Calculated properties

crystal, symmetry, functional, result
Zn6Ca5Ba, No. 65, r²SCAN, maximum ρλ over the transport axes 21.1 ×10⁻¹⁶ Ω m²
Mn2VF8, I-42m, r2SCAN+U, local magnetic moment on Mn 4.15 Bohr magnetons; local magnetic moment on V 1.06 Bohr magnetons
Zn6Mg5, No. 65, r²SCAN, density of electronic states at εF 0.25 per eV per atom
C15H12Cl4N4S4, C2/c, r2SCAN+rVV10, average volume of carbon atoms by Bader partitioning 10.5 Å^3; average volume of hydrogen atoms by Bader partitioning 6.1 Å^3; average volume of nitrogen atoms by Bader partitioning 17.4 Å^3; average volume of sulfur atoms by Bader partitioning 19.4 Å^3; average volume of chlorine atoms by Bader partitioning 29.4 Å^3